(001)-oriented IrPTe surface (P2$_1$/c), 12.1 Å film by TPSS (remark: doubtful: it includes the strain energy of another functional's geometry) => surface energy 0.96 J/m²
Ti$_7$Bi (I4/mmm), Nb replacing Ti (next to 4 Bi and 8 Ti), 1 in 28 by HSE06 hybrid DFT (remark: doubtful: it includes the strain energy of another functional's geometry) => substitution energy 0.44 eV
TaSiC2 (P-4m2), neutral Si vacancy, 32-atom cell by r2SCAN+SOC => density of states within about 0.4 eV of the Fermi level 0.301 states/eV per atom
BaThSb2 (R-3m), (11-20) surface, 9.2 Å film by r2SCAN meta-GGA => electron affinity 3.02 eV
(001)-oriented YbNi$_4$P$_2$ surface (P4$_2$/mnm), 3.5 Å film by r2SCAN meta-GGA => work function 3.95 eV
(10-11)-oriented TaW$_2$Mo$_2$ surface (R-3m), 11.2 Å film by HISS (remark: doubtful: it includes the strain energy of another functional's geometry) => surface energy 4.23 J/m²
Hf$_3$Sn$_2$S$_7$Se$_3$ (P3m1), Sb replacing Se (site 3 of 3), 1 in 9 by SevenNet-l3i5 (machine-learned potential) (remark: doubtful: it includes the strain energy of another functional's geometry) => substitution energy 1.10 eV
VPd$_5$Au$_2$ (I4/mmm), neutral interstitial H, 32-atom cell by r2SCAN meta-GGA => spin polarisation near the Fermi level 39.12 %, net spin moment of the cell 6.813 μB, largest spin moment on one atom 1.750 μB
La2YLuO6 (P21/c), neutral Y vacancy, 40-atom cell by r2SCAN meta-GGA => mean outward shift of the defect site's first shell of neighbours 0.126 Å, largest shift of a host atom 0.183 Å
In2Ga4Te5Se, Sb substituting for Te (site 3 of 5) in a sheet, 1 in 15 by r2SCAN+D4 (remark: doubtful) => net spin moment of the cell 0.500 μB, largest spin moment on one atom 0.137 μB
NbRuRhAl, (110)-oriented slab, about 8 Å thick by r2SCAN meta-GGA => work function 4.46 eV
(010)-oriented Pb$_3$Zn$_2$S$_5$ surface (C2/m), 4.1 Å film by HSE06 hybrid DFT => surface energy 0.16 J/m²